First-principles data

Compound & Space group & System & Theory & Remark & Result \\
\hline
Nb$_{3}$Ag$_{2}$ & I4/mmm & (110)-oriented surface, film thickness 7.1 Å & DFT (PBEsol) & - & DOS within ~0.2 eV of E$_{F}$ 0.808 states/eV per atom \\
MnFe$_{3}$Co & - & film, in (010) orientation,, slab thickness of about 8 Å, indexed in the ordered cell, Mn atoms nearest the surface replaced with Pt & DFT (r2SCAN) & - & DOS within ~0.2 eV of E$_{F}$ 0.629 states/eV per atom; spin polarization near the Fermi level -55.58 %; largest single-site spin moment (m$_{max}$) 3.359 μB \\
Ti$_{2}$CSb & R-3m & - & LDA (VWN) & - & DOS within ~0.2 eV of E$_{F}$ 0.867 states/eV per atom; ⟨v$_{F}$⟩ 3.683 10⁵ m/s \\
Ti$_{3}$Ge$_{2}$ & P4/mbm & - & MS0 & - & DOS within ~0.2 eV of E$_{F}$ 0.801 states/eV per atom \\
ScAsTe & P4/nmm & (100)-oriented surface, film thickness 9.7 Å & v2-sregTM & - & DOS within ~0.2 eV of E$_{F}$ 0.484 states/eV per atom \\
Ti$_{4}$Nb$_{4}$Zn & I4/mmm & (100)-oriented surface, film thickness 9.4 Å & BEEF-vdW & - & DOS within ~0.2 eV of E$_{F}$ 1.370 states/eV per atom \\
NbRh & Pmma & (110)-oriented surface, film thickness 5.1 Å & hybrid DFT (HSE06) & - & DOS within ~0.2 eV of E$_{F}$ 0.476 states/eV per atom \\
Ag6Al & R-3 & (11-20) surface, 3.8 Å film & DFT (PBEsol) & doubtful & DOS within ~0.2 eV of E$_{F}$ 0.312 states/eV per atom \\
Hf$_{3}$CuC & Cmcm & (110)-oriented surface, film thickness 6.3 Å & hybrid DFT (HSE06) & - & DOS within ~0.2 eV of E$_{F}$ 0.479 states/eV per atom \\
V$_{3}$Au$_{2}$ & I4/mmm & (110)-oriented surface, film thickness 4.3 Å & DFT (r2SCAN) & - & DOS within ~0.2 eV of E$_{F}$ 0.841 states/eV per atom \\
VPt$_{8}$ & - & film, in (110) orientation,, thickness of about 12 Å, with substitution of the outermost Pt by Au & v2-sregTM & - & DOS within ~0.2 eV of E$_{F}$ 0.784 states/eV per atom \\
YZr$_{5}$In$_{6}$ & Immm & (001)-oriented surface, film thickness 20.0 Å & DFT (PBEsol) & - & DOS within ~0.2 eV of E$_{F}$ 0.839 states/eV per atom \\